First-principles data

compound	system	method	remark	ΔE_des of the etch product [eV]
amorphous ZrF4	reaction Zr(NMe2)* + 3 F* → Zr vacancy + ZrF3(NMe2)(g) at a top Zr atom (originally bonded to 6 F), 1.39 nm² cell	RPBE//r2SCAN+rVV10	not checked against measurements; one site of one small amorphous model	1.54
YF3(010) with a single YF3 unit added	reaction Y(hfac)2* + F* → YF(hfac)2(g) at the added Y atom (originally bonded to 6 F), 1.66 nm² cell	RPBE//r2SCAN+rVV10	not checked against measurements	-0.26
MgCl2(10-14)	reaction Mg(CH3COO)2* → Mg vacancy + Mg(CH3COO)2(g) at a top Mg atom (originally bonded to 5 Cl), 1.56 nm² cell	rev-vdW-DF2//r2SCAN+rVV10	not checked against measurements	2.90
MgF2(110) facet	reaction Mg(SCH3)* + F* → Mg vacancy + MgF(SCH3)(g) at a top Mg atom (originally bonded to 5 F), 1.58 nm² cell	r2SCAN+rVV10	not checked against measurements	5.60
GaF3(01-12) surface at a six-coordinate site	reaction Ga(NMe2)2* + F* → Ga vacancy + GaF(NMe2)2(g) at a top Ga atom (originally bonded to 6 F), 2.01 nm² cell	rev-vdW-DF2//r2SCAN+rVV10	not checked against measurements; a state may be metastable	3.83
CdF2(111) facet	reaction CdBr2* → Cd vacancy + CdBr2(g) at a top Cd atom (originally bonded to 7 F), 1.50 nm² cell	ωB97M-V//r2SCAN+rVV10	not checked against measurements	4.44
α-AlF3(01-12) at its fivefold site	reaction Al(CH3COO)2* + F* → Al vacancy + AlF(CH3COO)2(g) at a top Al atom (originally bonded to 5 F), 1.92 nm² cell	r2SCAN+rVV10	not checked against measurements; a state may be metastable	6.45
SnF4(001) facet	reaction SnI4* → Sn vacancy + SnI4(g) at a top Sn atom (originally bonded to 6 F), 1.65 nm² cell	r2SCAN+rVV10	not checked against measurements; a state may be metastable	1.82